Calculated properties

Crystal	Symmetry	Case	Method	Remark	Result
Nb4Ga3	P6/mmm	+1% uniaxial strain along [1-100]	SG4	-	calculated energy gap 0.0 eV
Rb2MnF5	P4/mmm	on the lattice of Cs2MnF5	hybrid DFT (HSE06)	-	net spin moment 0.5 μ_B/atom
ZrAl6	C2/m	on the lattice of TiAl6	DFT (r2SCAN)	-	electronic DOS in a window of about ±0.2 eV centered on the Fermi energy 0.559 states/eV per atom
Fe2MnB2	P4/mbm	-	SevenNet-0 (machine-learned potential)	doubtful: it relaxed to a cell whose proportions differ from the given one's by over 8%; without LO-TO splitting	maximum zone-center phonon frequency (no LO-TO splitting) 815 cm⁻¹
MoIrNi	P21/m	-	r²SCAN+rVV10	-	calculated energy gap 0.0 eV
ScBi2SeS3Cl	Cm	+1.5% biaxial strain in the (001) plane	DFT-PBEsol	doubtful: it relaxed to a cell whose proportions differ from the given one's by over 8%	calculated energy gap 1.5 eV
TiFe2In	P4/mmm	-	DFT-PBEsol	-	electronic DOS in a window of about ±0.2 eV centered on the Fermi energy 0.934 states/eV per atom; mean Fermi velocity ⟨v_F⟩ 1.748 10⁵ m/s; spin polarization around the Fermi energy -75.99 %; Hill shear modulus 89.21 GPa; Young's modulus (Voigt–Reuss–Hill average) 229.1 GPa; elastic stiffness coefficient c11 301.4 GPa
TiRuAl3	P3m1	-	SevenNet-l3i5 (machine-learned potential)	-	formation enthalpy -0.5 eV atom⁻¹
Co2Pt3Pd2	C2/m	spins alternating (010) planes	DFT-PBEsol	-	electronic DOS in a window of about ±0.4 eV centered on the Fermi energy 1.586 states/eV per atom; maximum spin magnetic moment on a single atom 1.818 Bohr magnetons
Zr2ScRu3	Immm	-	OFR2	doubtful: it includes the strain energy of another functional's geometry	formation enthalpy -0.4 eV atom⁻¹
AgRu2Al3In	Amm2	+1.2% biaxial strain in the (001) plane	hybrid DFT (HSE06)	-	electronic DOS in a window of about ±0.4 eV centered on the Fermi energy 0.216 states/eV per atom
Y6Bi5S	C2/m	-	DFT-PBEsol	-	electronic DOS in a window of about ±0.4 eV centered on the Fermi energy 0.260 states/eV per atom
AuAgC4P4	P2/c	-	DFT-PBEsol	-	average volume per atom 23 Å^3/atom
Ca7Bi3O2	I4/mmm	-	MACE-MPA-0 (machine-learned potential)	-	Hill shear modulus 28.50 GPa; Young's modulus (Voigt–Reuss–Hill average) 68.94 GPa; elastic stiffness coefficient c11 79.29 GPa; elastic stiffness coefficient c12 25.14 GPa; elastic stiffness coefficient c13 22.45 GPa; elastic stiffness coefficient c33 60.70 GPa
CCl3F3Si	C2/m	-	HSE12	-	calculated energy gap 8.3 eV
CaPt6B2	P6/mmm	at 1.5 GPa	DFT (r2SCAN)	-	average volume per atom 16 Å^3/atom
Mn2MoN	R-3m	-	N12	not the ground state	formation enthalpy -0.1 eV atom⁻¹
Cu2HfP2	P-3m1	-	DFT (r2SCAN)	-	electronic DOS in a window of about ±0.2 eV centered on the Fermi energy 0.107 states/eV per atom
PdCrO4	Cmmm	spins up-up-down	DFT-PBEsol	-	electronic DOS in a window of about ±0.4 eV centered on the Fermi energy 0.429 states/eV per atom; spin polarization around the Fermi energy 13.57 %; maximum spin magnetic moment on a single atom 1.485 Bohr magnetons; energy relative to the ferromagnetically initialized state 1.977 meV per Cr atom
PbAs2O6	P-31m	at 7.5 GPa	DFT-PBEsol	-	effective mass of electrons 0.37 m_0
KHTeO3	P-1	-	DFT (r2SCAN)	-	formation enthalpy -1.4 eV atom⁻¹
SrNiCuAu	Pm	-	DFT (LDA)	-	average volume per atom 20 Å^3/atom
AgAu3In	P-1	-	DFT-PBEsol	-	average volume per atom 19 Å^3/atom
Pb2Cd2ZnSe5	Cm	-	hybrid DFT (HSE06)	-	average volume per atom 31 Å^3/atom